DFT results

* MgPt6Sn (space group P4/mmm), neutral Mg vacancy, 32-atom cell: optB88-vdW density of states within about 0.4 eV of the Fermi energy 0.681 states/eV per atom
* CsHPtF$_6$ (space group C2), neutral F vacancy ($\mathrm{V_{F}}$) (site 3 of 3), 36-atom simulation cell, with respect to the elemental phases: r2SCAN+rVV10 (remark: doubtful: it includes the strain energy of another functional's geometry) energy of formation 2.7 eV
* BaGeAs2O8 (space group C2/m), neutral As vacancy, 36-atom cell: DFT (r2SCAN) net spin magnetization integrated over the cell 1 Bohr magnetons, largest atomic spin magnetic moment 0.675 Bohr magnetons
* SnAg$_7$ (space group Immm): MACE-MPA-0 (machine-learned potential) V/N 19 A^3/atom
* ordered Cd$_{0.75}$Hg$_{0.25}$O(110) (space group Pmn2$_1$), 9.6 Å thin film: GAM ionization potential 5.9 eV
* Al$_3$CoPt (space group P2$_1$/m): PET-OMat-S (machine-learned potential) E$_{form}$ -0.7 eV atom⁻¹
* barium fluorotitanate (BaTiF$_6$) (space group R$\bar{3}$m), (11$\bar{2}$0) surface plane, 3.7 Å thin film: DFT (PBEsol) conduction band minimum below the vacuum level 4.1 eV
* ordered Hf$_{0.5}$Ti$_{0.5}$WO$_4$(001) (space group Immm), 3.4 Å thin film: DFT (PBEsol) density of states within about 0.2 eV of the Fermi energy 0.632 states/eV per atom
* Ca3PdGe3 (space group Cmcm), neutral C interstitial, 28-atom cell, from the pure elements: r2SCAN+D3(BJ) (remark: doubtful: it includes the strain energy of another functional's geometry) energy of formation 2.1 eV
* ordered In$_{0.5}$Ga$_{0.5}$As$_{0.25}$Sb$_{0.75}$ (space group P3m1), Te incorporated on the As sublattice ($\mathrm{Te_{As}}$), 1-in-4 replacement: r2SCAN+D3(BJ) (remark: doubtful) net spin magnetization integrated over the cell 0.444 Bohr magnetons, largest atomic spin magnetic moment 0.076 Bohr magnetons
* Cd$_3$Mg$_3$S$_4$Te$_2$ (space group P3m1), Bi incorporated on the Te sublattice ($\mathrm{Bi_{Te}}$) (next to 1 Cd and 3 Mg), 1-in-8 replacement: hybrid DFT (HSE06) (remark: doubtful: the run may have ended in a false, metastable or unconverged electronic or spin state) theoretical largest gap near E$_F$ 0.447 eV, theoretical HOMO-LUMO energy gap ΔE$_{HL}$ 0.000 eV, net spin magnetization integrated over the cell 0.000 Bohr magnetons, largest atomic spin magnetic moment 0.000 Bohr magnetons
* Ta$_2$Zr$_4$Si$_5$ (space group C2/m): DFT (LDA) density of states within about 0.4 eV of the Fermi energy 0.469 states/eV per atom